DFT results

formula, case, method, remark, "solute segregation energy, referenced to a substitutional site in bulk Al3Sc (negative values favour segregation) [eV]"
Si on the Sc sublattice at the Σ5 (210)[001] symmetric tilt GB of Cu3Au-type Al3Sc, "solute on the roomiest Sc site, 1.12 nm² of boundary per solute atom", r²SCAN, not checked against measurements; the solute relaxes over 1 Å off that site, -1.04